At the rev-vdW-DF2 level, ordered Mo0.25W0.75Te2 [Imm2] shows a bulk modulus of 39 GPa.

According to PET-OMat-S (machine-learned potential), CuNiRu2 [Pmmm] (remark: without LO-TO splitting) has a highest phonon wavenumber at q = 0 (without LO–TO splitting) of 247 cm-1.

At the GGA-PBEsol level, Bi2O6SrTi [R32] shows an electron band mass of 0.84 mₑ.

At the MACE-MPA-0 (machine-learned potential) level, OSeTi [F-43m] shows a ΔEf of -1.20 eV per atom.